First-principles data

Formula; Symmetry; Case; Functional; Remark; Result
HfC; Fm-3m; Ga migration by the vacancy mechanism, on C's site, paired with a vacancy of C; PBEsol on r2SCAN geometries; the same calculation in r2SCAN missed its lab check; activation energy for diffusion with a frozen-in vacancy concentration 3.12 eV
tetragonal SrTiO3; I4/mcm; Tc_Ti, charge 0, spin 3/2, about C1 symmetry, nucleus: O with 1 Ti at 1.90 Å, 1 Tc at 2.00 Å and 2 Sr at 2.67 to 2.72 Å, 2.0 Å from the atom with the most spin; HSE06 hybrid DFT; some of the distortion may be the host's own; "¹⁷O principal hyperfine coupling constant (smallest in magnitude) -1.00 MHz; intermediate-magnitude principal value of the ¹⁷O hyperfine tensor -1.13 MHz; ¹⁷O principal hyperfine coupling constant (largest in magnitude) 4.50 MHz; core-polarization contribution to the ¹⁷O isotropic hyperfine coupling constant 2.17 MHz"
hexagonal Ti3SiC2; P6_3/mmc; vacancy-mediated migration of hafnium, substitutional on the Si site, paired with V_Si; r2SCAN meta-GGA; "this method missed its lab check; diffusion in real samples may be far faster"; Ea for diffusion, equilibrium cv, vs. bulk Si 3.21 eV
CoSi2; Fm-3m; cleavage on the (211) plane, fluorite-type structure, cut between atomic planes 1.08 Å apart, with Co and Si outermost on both sides; r2SCAN meta-GGA; not checked against measurements; "work of cleavage into two relaxed (1×1) surfaces 4.17 J/m²; rigid decohesion energy (sum over both surfaces, no relaxation) 4.44 J/m²; ideal cleavage strength (rigid separation) 32.1 GPa; critical opening δc at peak cohesive stress 0.51 angstrom; unrelaxed cleavage energy per broken bond 0.60 eV"